DFT results

compound  space group  method  remark  formation energy [eV/atom]
MoAl  Pmma, #51  r2SCAN  -  -0.14
HfZrSbP  R3m, #160  LAK  -  -1.02
CaY2S3O  Cm, #8  PBEsol  -  -2.46
Na2LiAg3C6  R32, #155  vdW-DF2  -  0.04
Y2ScAlO6  C2/m  HSE06  -  -3.54
TaWSi2C4  P3m1, #156  HSE06  -  0.11
TaGeSb  P4/nmm, #129  r2SCAN  -  -0.20
NaAu3TiTe4  P-43m  SCAN  doubtful: it includes the strain energy of another functional's geometry  -0.52
K4Rb2Au4BrCl  I-4m2  PBEsol  -  -0.69
BeZnCd2SeTe3  Amm2, #38  HSE06  -  -0.59
Ga3AlP3N  Pmm2, #25  MACE-MPA-0 (machine-learned potential)  -  -0.47
ScTa3Zr2  P-62m, #189  HSE06  -  0.24
K3BrI2  P-3m1, #164  BLYP  -  -1.87
Ag4Zn2SnGeS8  P1, #1  BEEF-vdW  -  -0.44
InGa3PAs3  P3m1, #156  HSE06  -  -0.40
Mg3CdIn2Bi2  Fmmm, #69  SevenNet-0 (machine-learned potential)  -  -0.06